First-principles data

r2SCAN+SOC gives La2Pt4ZnAg3 (space group C222) (biaxially strained by -1% in the (100) plane) an electronic density of states near the Fermi level (within about 0.2 eV) of 0.364 states/eV per atom, a strain energy of 2.313 meV/atom and an average in-plane stress (tensile positive) of -1.678 GPa.
DFT (LDA) predicts that K2Li2SeTe (space group P4mm) (uniaxial strain ε = -2.4% along [110]) has a strain energy of 2.188 meV/atom and a stress along the uniaxial loading direction (positive for tension) of -1.193 GPa.
optB88-vdW predicts that InAl3N3Sb (space group Pm) (remark: doubtful: it includes the strain energy of another functional's geometry) has a formation energy of -0.72 eV per atom.
r2SCAN+D3(BJ) gives NaLi2BiI6 (space group R3) (+3% (0001) biaxial strain, out-of-plane dimension fixed) a calculated Eg of 3.03 eV.